DFT results

LaPd6As [P4/mmm] / MACE-MPA-0 (machine-learned potential) (remark: without LO-TO splitting) / highest-frequency Γ mode without LO–TO splitting: 164 cm⁻¹
Ga2Te2ClBr [Cm] / rVV10 (remark: without LO-TO splitting) / highest-frequency Γ mode without LO–TO splitting: 348 cm⁻¹
BaAgCu2 [R-3m] / HISS (remark: without LO-TO splitting) / highest-frequency Γ mode without LO–TO splitting: 171 cm⁻¹
Ag9Al5Si [R3] / PET-OMAD-S (machine-learned potential) (remark: without LO-TO splitting) / highest-frequency Γ mode without LO–TO splitting: 296 cm⁻¹
InGa3Al2N6 [C222] / PBEsol (remark: without LO-TO splitting) / highest-frequency Γ mode without LO–TO splitting: 710 cm⁻¹
Co2Pd2GeSi [P4mm] / SevenNet-l3i5 (machine-learned potential) (remark: without LO-TO splitting) / highest-frequency Γ mode without LO–TO splitting: 450 cm⁻¹
Co3Pd5 [P4/mmm] / PET-OMat-S (machine-learned potential) (remark: without LO-TO splitting) / highest-frequency Γ mode without LO–TO splitting: 230 cm⁻¹
MgZn4SSe4 [R3m] / MACE-MPA-0 (machine-learned potential) (remark: without LO-TO splitting) / highest-frequency Γ mode without LO–TO splitting: 319 cm⁻¹
MnFe3PtPd [Pmm2] / PET-OMat-S (machine-learned potential) (remark: without LO-TO splitting) / highest-frequency Γ mode without LO–TO splitting: 252 cm⁻¹
AgHg5Cu [I4mm] / MACE-MPA-0 (machine-learned potential) (remark: without LO-TO splitting) / highest-frequency Γ mode without LO–TO splitting: 112 cm⁻¹
KBrF2 [R-3m] / PBEsol (remark: without LO-TO splitting) / highest-frequency Γ mode without LO–TO splitting: 461 cm⁻¹
IrTi4Al5 [P4/mmm] / PET-OMat-S (machine-learned potential) (remark: without LO-TO splitting) / highest-frequency Γ mode without LO–TO splitting: 358 cm⁻¹
Ti2Al3 [I4/mmm] / EAM (force field) (remark: doubtful: it relaxed to a cell whose proportions differ from the given one's by over 8%; without LO-TO splitting) / highest-frequency Γ mode without LO–TO splitting: 266 cm⁻¹
CuAgIn2S3Te [Cm] / MACE-MPA-0+D3(BJ) (machine-learned potential) (remark: without LO-TO splitting) / highest-frequency Γ mode without LO–TO splitting: 301 cm⁻¹
Mg3LaSc2 [P4/mmm] / HSE06 (remark: without LO-TO splitting) / highest-frequency Γ mode without LO–TO splitting: 266 cm⁻¹
Rh5NiCu4 [P3m1] / SevenNet-0 (machine-learned potential) (remark: without LO-TO splitting) / highest-frequency Γ mode without LO–TO splitting: 254 cm⁻¹